{"compound": "Pt3SrGe(201) surface", "space_group": "P4/nmm, tetragonal", "method": "BEEF-vdW, on RPBE's structures", "adsorption energy of O by BEEF-vdW [eV]": 0.37, "adsorption energy of CO by BEEF-vdW [eV]": -1.24, "adsorption energy of O less that of CO by BEEF-vdW [eV]": 1.61}
{"compound": "Ti2Si(11-21) surface", "space_group": "P-62m, hexagonal", "method": "BEEF-vdW, on RPBE's structures", "adsorption energy of O by BEEF-vdW [eV]": -3.67}
{"compound": "Zn2PtMn(001) surface", "space_group": "Pmmn, orthorhombic", "method": "BEEF-vdW, on RPBE's structures", "adsorption energy of O by BEEF-vdW [eV]": -0.29, "adsorption energy of N by BEEF-vdW [eV]": 0.67, "adsorption energy of N less that of O by BEEF-vdW [eV]": 0.95}
{"compound": "CoFeP(210) surface", "space_group": "Pnma, orthorhombic", "method": "BEEF-vdW, on RPBE's structures", "adsorption energy of O by BEEF-vdW [eV]": 0.03}
{"compound": "Co3Sc2Si5(001) surface", "space_group": "C2/c, monoclinic", "method": "BEEF-vdW, on RPBE's structures", "adsorption energy of O by BEEF-vdW [eV]": -1.27, "adsorption energy of N by BEEF-vdW [eV]": -0.92, "adsorption energy of N less that of O by BEEF-vdW [eV]": 0.36}
{"compound": "PbHf3N(100) surface", "space_group": "Pm-3m, cubic", "system": "slab: large", "method": "BEEF-vdW, on RPBE's structures", "adsorption energy of O by BEEF-vdW [eV]": -3.70}
{"compound": "L12-ordered PtFe3(111) surface", "method": "BEEF-vdW, on RPBE's structures", "adsorption energy of O by BEEF-vdW [eV]": -0.81}
{"compound": "Fe5Co3", "space_group": "Im-3m", "system": "(110) surface", "method": "BEEF-vdW, on RPBE's structures", "adsorption energy of O by BEEF-vdW [eV]": -0.72}
{"compound": "Sn2CuPd6(301) surface", "space_group": "P4_2/mnm, tetragonal", "system": "slab: large", "method": "BEEF-vdW, on RPBE's structures", "adsorption energy of O by BEEF-vdW [eV]": 1.13}
{"compound": "Tl2Y(010) surface", "space_group": "Cmmm, orthorhombic", "method": "BEEF-vdW, on RPBE's structures", "adsorption energy of O by BEEF-vdW [eV]": -2.79}
{"compound": "Ta4CN", "space_group": "C2/m", "system": "(100) surface, slab: large", "method": "BEEF-vdW, on RPBE's structures", "adsorption energy of O by BEEF-vdW [eV]": -2.61}
{"compound": "C15 Ir2Ca(111) surface", "space_group": "Fd-3m, cubic", "method": "BEEF-vdW, on RPBE's structures", "adsorption energy of O by BEEF-vdW [eV]": -0.84, "adsorption energy of CO by BEEF-vdW [eV]": -2.59, "adsorption energy of O less that of CO by BEEF-vdW [eV]": 1.75}